r2SCAN+rVV10 predicts that tetragonal Ag2CuSiTe4 (space group I-4) has a ⟨q_Bader⟩(Ag) of 0.13 e, a ⟨q_Bader⟩(Cu) of 0.22 e, a ⟨q_Bader⟩(Si) of 0.81 e and a ⟨q_Bader⟩(Te) of -0.32 e.
r2SCAN meta-GGA predicts that MoNiAu2 (space group P4mm) has a ⟨q_Bader⟩(Mo) of 0.66 e, a ⟨q_Bader⟩(Ni) of -0.11 e and a ⟨q_Bader⟩(Au) of -0.28 e.
r2SCAN meta-GGA gives tetragonal Ti5Ga2Al (space group I4/mmm) a ⟨q_Bader⟩(Ti) of 0.65 e, a ⟨q_Bader⟩(Ga) of -1.03 e and a ⟨q_Bader⟩(Al) of -1.17 e.
r2SCAN+rVV10 gives monoclinic C10H18N2O6Zn2 (space group P2_1/c) a ⟨q_Bader⟩(N) of -1.10 e, a ⟨q_Bader⟩(H) of 0.12 e, a ⟨q_Bader⟩(Zn) of 1.31 e, a ⟨q_Bader⟩(C) of 0.51 e and a ⟨q_Bader⟩(O) of -1.28 e.
r2SCAN meta-GGA gives monoclinic Y2Rh2Si (space group C2/c) a ⟨q_Bader⟩(Y) of 1.64 e, a ⟨q_Bader⟩(Rh) of -1.55 e and a ⟨q_Bader⟩(Si) of -0.19 e.
r2SCAN meta-GGA gives monoclinic Ba3In4Sn7 (space group C2/m) a ⟨q_Bader⟩(Ba) of 1.24 e, a ⟨q_Bader⟩(In) of -0.14 e and a ⟨q_Bader⟩(Sn) of -0.45 e.
r2SCAN+rVV10 predicts that rhombohedral Y8Te3Se3S (space group R-3m) has a ⟨q_Bader⟩(Y) of 1.54 e, a ⟨q_Bader⟩(Te) of -1.61 e, a ⟨q_Bader⟩(Se) of -1.86 e and a ⟨q_Bader⟩(S) of -1.92 e.
r2SCAN meta-GGA predicts that monoclinic HgCrSeO6 (space group C2) has a ⟨q_Bader⟩(Hg) of 1.28 e, a ⟨q_Bader⟩(Cr) of 2.06 e, a ⟨q_Bader⟩(Se) of 2.85 e and a ⟨q_Bader⟩(O) of -1.03 e.
r2SCAN meta-GGA predicts that tetragonal copper magnesium tin selenide (space group P-42m) has a ⟨q_Bader⟩(Cu) of 0.43 e, a ⟨q_Bader⟩(Mg) of 1.64 e, a ⟨q_Bader⟩(Sn) of 1.22 e and a ⟨q_Bader⟩(Se) of -0.93 e.
r2SCAN+rVV10 predicts that monoclinic Y6As2PTe3 (space group C2/m) has a ⟨q_Bader⟩(Y) of 1.74 e, a ⟨q_Bader⟩(As) of -2.00 e, a ⟨q_Bader⟩(P) of -2.14 e and a ⟨q_Bader⟩(Te) of -1.43 e.
r2SCAN meta-GGA predicts that Ga2(HPO3)3·4H2O (space group P21) has a ⟨q_Bader⟩(Ga) of 2.13 e, a ⟨q_Bader⟩(H) of 0.31 e, a ⟨q_Bader⟩(P) of 3.69 e and a ⟨q_Bader⟩(O) of -1.44 e.
r2SCAN+rVV10 gives C15H19AuClN3O (space group P21) a ⟨q_Bader⟩(N) of -0.99 e, a ⟨q_Bader⟩(H) of 0.05 e, a ⟨q_Bader⟩(Au) of 0.24 e, a ⟨q_Bader⟩(C) of 0.23 e, a ⟨q_Bader⟩(O) of -1.19 e and a ⟨q_Bader⟩(Cl) of -0.58 e.
r2SCAN meta-GGA predicts that Ra2AmB6O12 (space group R-3) has a ⟨q_Bader⟩(Ra) of 1.72 e, a ⟨q_Bader⟩(Am) of 1.68 e, a ⟨q_Bader⟩(B) of 2.41 e and a ⟨q_Bader⟩(O) of -1.63 e.
r2SCAN meta-GGA gives orthorhombic Ta2RhAu (space group Pmmm) a ⟨q_Bader⟩(Ta) of 1.04 e, a ⟨q_Bader⟩(Rh) of -0.95 e and a ⟨q_Bader⟩(Au) of -1.12 e.
r2SCAN meta-GGA predicts that tetragonal Ba2AgIn3Ga4 (space group P-4m2) has a ⟨q_Bader⟩(Ba) of 1.24 e, a ⟨q_Bader⟩(Ag) of -0.46 e, a ⟨q_Bader⟩(In) of -0.21 e and a ⟨q_Bader⟩(Ga) of -0.35 e.
r2SCAN+rVV10 predicts that rhombohedral AgAsP2Se6 (space group R-3) has a ⟨q_Bader⟩(Ag) of 0.37 e, a ⟨q_Bader⟩(As) of 0.66 e, a ⟨q_Bader⟩(P) of 0.41 e and a ⟨q_Bader⟩(Se) of -0.31 e.
r2SCAN+rVV10 gives SrSn2P2 (space group P-3m1) a ⟨q_Bader⟩(Sr) of 1.40 e, a ⟨q_Bader⟩(Sn) of 0.64 e and a ⟨q_Bader⟩(P) of -1.34 e.
r2SCAN+rVV10 gives triclinic C6H18HgMnN4Sb2Se5 (space group P-1) a ⟨q_Bader⟩(N) of -1.17 e, a ⟨q_Bader⟩(H) of 0.16 e, a ⟨q_Bader⟩(Hg) of 0.38 e, a ⟨q_Bader⟩(Mn) of 1.35 e, a ⟨q_Bader⟩(Sb) of 0.94 e and a ⟨q_Bader⟩(C) of 0.32 e.
r2SCAN+rVV10 predicts that monoclinic tungsten difluoride dioxide (space group Cc) has a ⟨q_Bader⟩(W) of 3.26 e, a ⟨q_Bader⟩(O) of -1.01 e and a ⟨q_Bader⟩(F) of -0.62 e.
r2SCAN meta-GGA gives orthorhombic Sc5HfZn6 (space group Cmmm) a ⟨q_Bader⟩(Sc) of 1.44 e, a ⟨q_Bader⟩(Hf) of 1.03 e and a ⟨q_Bader⟩(Zn) of -1.37 e.
r2SCAN meta-GGA gives Cs2CdCr4O14·2H2O (space group P-1) a ⟨q_Bader⟩(Cs) of 0.93 e, a ⟨q_Bader⟩(Cd) of 1.47 e, a ⟨q_Bader⟩(Cr) of 2.19 e, a ⟨q_Bader⟩(O) of -0.91 e and a ⟨q_Bader⟩(H) of 0.64 e.
r2SCAN meta-GGA gives Ca2Pd4Zn5 (space group Fmmm) a ⟨q_Bader⟩(Ca) of 1.43 e, a ⟨q_Bader⟩(Pd) of -0.84 e and a ⟨q_Bader⟩(Zn) of 0.10 e.
r2SCAN+rVV10 gives Ag2Pd3Te8 (space group C2/m) a ⟨q_Bader⟩(Ag) of 0.14 e, a ⟨q_Bader⟩(Pd) of -0.13 e and a ⟨q_Bader⟩(Te) of 0.02 e.
r2SCAN+rVV10 gives triclinic AgBrCl6 (space group P-1) a ⟨q_Bader⟩(Ag) of 0.69 e, a ⟨q_Bader⟩(Br) of 0.66 e and a ⟨q_Bader⟩(Cl) of -0.23 e.
r2SCAN meta-GGA predicts that monoclinic Rb2Co2NpS4 (space group C2/m) has a ⟨q_Bader⟩(Rb) of 0.81 e, a ⟨q_Bader⟩(Co) of 0.67 e, a ⟨q_Bader⟩(Np) of 1.86 e and a ⟨q_Bader⟩(S) of -1.20 e.
r2SCAN+U gives CuMn2O4 (space group I41/amd) a ⟨q_Bader⟩(Cu) of 1.06 e, a ⟨q_Bader⟩(Mn) of 1.83 e and a ⟨q_Bader⟩(O) of -1.18 e.
r2SCAN meta-GGA gives Nb2Co2Ga (space group P4/mbm) a ⟨q_Bader⟩(Nb) of 1.08 e, a ⟨q_Bader⟩(Co) of -0.94 e and a ⟨q_Bader⟩(Ga) of -0.28 e.
r2SCAN+U gives monoclinic SrLa3NiCoO8 (space group Pm) a ⟨q_Bader⟩(Sr) of 1.59 e, a ⟨q_Bader⟩(La) of 2.11 e, a ⟨q_Bader⟩(Ni) of 1.32 e, a ⟨q_Bader⟩(Co) of 1.49 e and a ⟨q_Bader⟩(O) of -1.34 e.
r2SCAN meta-GGA gives hexagonal TiCrIr2B2 (space group P-62m) a ⟨q_Bader⟩(Ti) of 1.67 e, a ⟨q_Bader⟩(Cr) of 1.02 e, a ⟨q_Bader⟩(Ir) of -0.89 e and a ⟨q_Bader⟩(B) of -0.45 e.
r2SCAN meta-GGA predicts that LuOs2 (space group P63/mmc) has a ⟨q_Bader⟩(Lu) of 1.64 e and a ⟨q_Bader⟩(Os) of -0.82 e.
r2SCAN meta-GGA gives monoclinic ordered Sc3SiTe0.5Se1.5 (space group C2/m) a ⟨q_Bader⟩(Sc) of 1.60 e, a ⟨q_Bader⟩(Si) of -1.97 e, a ⟨q_Bader⟩(Te) of -1.33 e and a ⟨q_Bader⟩(Se) of -1.45 e.
r2SCAN+rVV10 predicts that triclinic C12H10BrCuN6 (space group P-1) has a ⟨q_Bader⟩(Cu) of 0.73 e, a ⟨q_Bader⟩(C) of 0.35 e, a ⟨q_Bader⟩(N) of -0.97 e, a ⟨q_Bader⟩(H) of 0.16 e and a ⟨q_Bader⟩(Br) of -0.70 e.